## unsaturated As bond with As, Ga and In back-bonds, one each, near the interface of Al2O3 on As-terminated In0.5Ga0.5As(001), 1.4 Å into the In0.5Ga0.5As from interface 2, the lower As-terminated (001) face of In0.5Ga0.5As against Al2O3, total charge 0, reaction: among the atoms of As-Cl + H2O, a step that breaks As-Cl, Al-O, Al-O and O-H and forms As-O, O-H, O-Al, Al-Cl and Al-O
HISS results
remark: one path at one site in one model; a more direct path may be much lower; an end point may not be fully relaxed; more than one step, with one saddle converged; not checked against measurements
energy of the transition state relative to the neutral passivated site alone and H2O in the gas: 1.32 eV